When orthorhombic Sr2GeTe4 (Ama2, no. 40) is calculated with r²SCAN+rVV10, the minimum Ge–Te interatomic distance is 2.60 Å and the minimum Sr–Te interatomic distance is 3.24 Å.

When tetragonal intermetallic BaHg2Tl2 (P42/mnm, no. 136) is calculated with r2SCAN meta-GGA, the smallest mercury–mercury separation d_min is 2.92 Å, the minimum Hg–Tl interatomic distance is 3.11 Å and the minimum Ba–Hg interatomic distance is 3.63 Å.

We ran r2SCAN meta-GGA on rhombohedral intermetallic Sc2PdAl3 (R-3m, no. 166) and found that its minimum Pd–Al interatomic distance is 2.62 Å and its minimum Sc–Al interatomic distance is 3.06 Å.

When monoclinic cobalt rhodium iridium selenide Co2RhIrSe8 (P2/m, no. 10) is calculated with r2SCAN meta-GGA, the minimum Co–Se interatomic distance is 2.45 Å, the smallest selenium–selenium separation d_min is 2.47 Å, the minimum Ir–Se interatomic distance is 2.50 Å and the minimum Rh–Se interatomic distance is 2.50 Å.

When tetragonal intermetallic VPd9Zn2 (P4/mmm, no. 123) is calculated with r2SCAN meta-GGA, the smallest palladium–palladium separation d_min is 2.71 Å, the minimum V–Pd interatomic distance is 2.71 Å and the minimum Pd–Zn interatomic distance is 2.72 Å.

We ran r²SCAN+rVV10 on Rb3KAu2Sb2 (Pm) and found that its minimum Au–Sb interatomic distance is 2.65 Å, its minimum K–Au interatomic distance is 3.53 Å and its minimum Rb–Au interatomic distance is 3.60 Å.

We ran r²SCAN+rVV10 on monoclinic potassium thallium cadmium chloride KTlCd2Cl6 (C2/c, no. 15) and found that its minimum Cd–Cl interatomic distance is 2.47 Å, its minimum Tl–Cl interatomic distance is 3.09 Å and its minimum K–Cl interatomic distance is 3.10 Å.

We ran r2SCAN meta-GGA on monoclinic intermetallic Y2Ir2Zn (C2/c, no. 15) and found that its smallest iridium–iridium separation d_min is 2.55 Å, its minimum Ir–Zn interatomic distance is 2.59 Å and its minimum Y–Ir interatomic distance is 2.88 Å.

When monoclinic copper cobalt bromide Cu2CoBr5 (Cm, no. 8) is calculated with r²SCAN+U+rVV10, the minimum Cu–Br interatomic distance is 2.34 Å and the minimum Co–Br interatomic distance is 2.38 Å.

When orthorhombic copper indium oxide Cu3InO6 (Cmmm, no. 65) is calculated with r2SCAN meta-GGA, the minimum Cu–O interatomic distance is 1.81 Å and the minimum In–O interatomic distance is 2.15 Å.

We ran r2SCAN meta-GGA on tetragonal intermetallic Fe4Ni5Rh4 (I4/m, no. 87) and found that its minimum Fe–Ni interatomic distance is 2.45 Å, its smallest nickel–nickel separation d_min is 2.46 Å and its minimum Fe–Rh interatomic distance is 2.51 Å.

When tetragonal intermetallic V2CrGa (P4/mmm, no. 123) is calculated with r2SCAN meta-GGA, the minimum V–Cr interatomic distance is 2.57 Å and the minimum V–Ga interatomic distance is 2.65 Å.

When cubic lutetium nickel boride Lu2Ni21B6 (Fm-3m, no. 225) is calculated with r2SCAN meta-GGA, the minimum Ni–B interatomic distance is 2.08 Å, the smallest nickel–nickel separation d_min is 2.37 Å and the minimum Lu–Ni interatomic distance is 2.51 Å.

When orthorhombic Cr2S2ICl (Pmm2, no. 25) is calculated with r²SCAN+rVV10, the minimum Cr–Cl interatomic distance is 2.39 Å, the minimum Cr–S interatomic distance is 2.40 Å and the minimum Cr–I interatomic distance is 2.68 Å.

When Y3Au3Zn8 (C2/m) is calculated with r2SCAN meta-GGA, the smallest zinc–zinc separation d_min is 2.49 Å, the minimum Au–Zn interatomic distance is 2.58 Å and the minimum Y–Zn interatomic distance is 3.02 Å.

We ran r²SCAN+rVV10 on monoclinic Rb4Ge(P2S6)2 (C2/c, no. 15) and found that its minimum P–S interatomic distance is 1.96 Å, its minimum Ge–S interatomic distance is 2.23 Å and its minimum Rb–S interatomic distance is 3.25 Å.

We ran r2SCAN meta-GGA on monoclinic scandium niobium tin carbide Sc2Nb4Sn3C3 (C2/c, no. 15) and found that its minimum Nb–C interatomic distance is 2.18 Å, its minimum Sc–C interatomic distance is 2.29 Å and its minimum Sc–Sn interatomic distance is 2.99 Å.

When triclinic C21H19P (P1, no. 1) is calculated with r²SCAN+rVV10, the minimum C–H interatomic distance is 1.08 Å, the smallest carbon–carbon separation d_min is 1.35 Å and the minimum C–P interatomic distance is 1.81 Å.

When tetragonal scandium nickel aluminum germanide Sc2Ni4AlGe3 (P-4m2, no. 115) is calculated with r2SCAN meta-GGA, the minimum Ni–Ge interatomic distance is 2.25 Å, the minimum Ni–Al interatomic distance is 2.38 Å and the minimum Sc–Ge interatomic distance is 2.92 Å.

When triclinic CsSb2S4 (P-1, no. 2) is calculated with r²SCAN+rVV10, the smallest sulfur–sulfur separation d_min is 2.09 Å, the minimum Sb–S interatomic distance is 2.43 Å and the minimum Cs–S interatomic distance is 3.47 Å.

We ran r2SCAN meta-GGA on tetragonal lanthanum magnesium palladium arsenide La2MgPd4As3 (P-4m2, no. 115) and found that its minimum Pd–As interatomic distance is 2.47 Å, its minimum Mg–Pd interatomic distance is 2.61 Å and its minimum La–As interatomic distance is 3.20 Å.

We ran r²SCAN+U on triclinic Mn8PoO16 (P-1, no. 2) and found that its minimum Mn–O interatomic distance is 1.88 Å and its minimum Po–O interatomic distance is 2.35 Å.

We ran r2SCAN meta-GGA on LaMnRhSi2 (I-4m2) and found that its minimum Mn–Si interatomic distance is 2.46 Å, its minimum Rh–Si interatomic distance is 2.46 Å and its minimum La–Si interatomic distance is 3.18 Å.

We ran r²SCAN+rVV10 on LuCmTe3 (Cmcm) and found that its minimum Lu–Te interatomic distance is 2.93 Å and its closest curium–tellurium separation is 3.10 Å.

We ran r2SCAN meta-GGA on Sr3VN3 (Cmcm) and found that its minimum V–N interatomic distance is 1.81 Å and its minimum Sr–N interatomic distance is 2.60 Å.

We ran r2SCAN meta-GGA on rhombohedral copper zinc silicide Cu2ZnSi (R3m, no. 160) and found that its minimum Cu–Si interatomic distance is 2.47 Å and its minimum Cu–Zn interatomic distance is 2.59 Å.

We ran r2SCAN meta-GGA on LaYMg2 (P4/mmm) and found that its minimum Y–Mg interatomic distance is 3.29 Å and its minimum La–Mg interatomic distance is 3.46 Å.

When triclinic C10H12N2O3S (P-1, no. 2) is calculated with r²SCAN+rVV10, the minimum H–N interatomic distance is 1.02 Å, the minimum C–H interatomic distance is 1.08 Å, the minimum O–N interatomic distance is 1.25 Å, the minimum C–N interatomic distance is 1.34 Å, the minimum C–O interatomic distance is 1.36 Å and the smallest carbon–carbon separation d_min is 1.38 Å.

We ran r2SCAN meta-GGA on MnPt9Ge2 (P4/mmm) and found that its minimum Pt–Ge interatomic distance is 2.72 Å, its smallest platinum–platinum separation d_min is 2.76 Å and its minimum Mn–Pt interatomic distance is 2.77 Å.

We ran r2SCAN meta-GGA on CrB-type strontium monosilicide and found that its smallest silicon–silicon separation d_min is 2.49 Å and its minimum Sr–Si interatomic distance is 3.26 Å.

We ran r²SCAN+rVV10 on trigonal barium aluminum lead hydride BaAlPbH (P3m1, no. 156) and found that its minimum Al–H interatomic distance is 1.71 Å, its minimum Ba–H interatomic distance is 2.73 Å and its minimum Al–Pb interatomic distance is 2.76 Å.

When monoclinic Zr2GeSi (P21/m, no. 11) is calculated with r2SCAN meta-GGA, the smallest silicon–silicon separation d_min is 2.48 Å, the smallest germanium–germanium separation d_min is 2.62 Å and the minimum Zr–Si interatomic distance is 2.73 Å.